How well do first-principles methods describe OsAsSe (P21/c)?

### Density
| source | value | notes |
|---|---|---|
| measured | 10.77 g/cm³ | arsenopyrite type, 298 K, X-ray density |
| DFT-HSE06 | 10.88 g/cm³ | calculated |
| DFT-r2SCAN | 10.68 g/cm³ | calculated |
| r2SCAN+rVV10 | 10.69 g/cm³ | calculated |